First-principles data

crystal & system & functional & remark & result \\
\hline
a free-standing (112) film of 8 cation layers cut from tetragonal (P42/nmc) ZrO2 & indexed on a 3.6 × 3.6 × 5.2 Å cell, bare & r2SCAN+rVV10 & not checked against measurements; it may have no barrier to the lower form; only metastable & effective coordination number in cation layer 1 (counted from the surface, mean of both faces) 5.0; effective coordination number in cation layer 2 (counted from the surface, mean of both faces) 6.7; effective coordination number in cation layer 3 (counted from the surface, mean of both faces) 6.8; effective coordination number in cation layer 4 (counted from the surface, mean of both faces) 7.0 \\
vacuum-separated HfO2 (111) slab containing 5 cation layers and constructed from the monoclinic structure (space group P21/c) & 4 O adsorbed as peroxide per 49 Å² cell on each surface & r2SCAN+rVV10 & not checked against measurements & effective coordination number in cation layer 1 (counted from the surface, mean of both faces) 7.1; effective coordination number in cation layer 2 (counted from the surface, mean of both faces) 6.7; effective coordination number in cation layer 3 (counted from the surface, mean of both faces) 6.7 \\
vacuum-separated Hf0.5Zr0.5O2 (-111) slab containing 5 cation layers and constructed from the monoclinic structure (space group P21/c) & alternating Hf/Zr layers, coverage of 3 H2O per 44 Å² surface cell on each side & r2SCAN+rVV10 & not checked against measurements & effective coordination number in cation layer 1 (counted from the surface, mean of both faces) 6.7; effective coordination number in cation layer 2 (counted from the surface, mean of both faces) 6.7; effective coordination number in cation layer 3 (counted from the surface, mean of both faces) 6.7 \\